When the etch step (*Ge)2(*GeF)GeF + MeOH(g) → (*Ge)2(*GeF)Ge(OCH3) + HF(g) (MeOH replacing F) on F/Ge(100)-(2×1) with F-Ge-Ge-F dimers (1.28 nm² slab model) is calculated with r2SCAN+rVV10, the Ge-O distance at the transition state (a bond that the reaction forms) is 1.94 Å, the F-H distance at the transition state (a bond that the reaction forms) is 1.51 Å, the oxygen–hydrogen separation in the transition state for the bond that breaks is 1.03 angstrom and the germanium–fluorine separation in the transition state for the bond that breaks is 2.25 angstrom.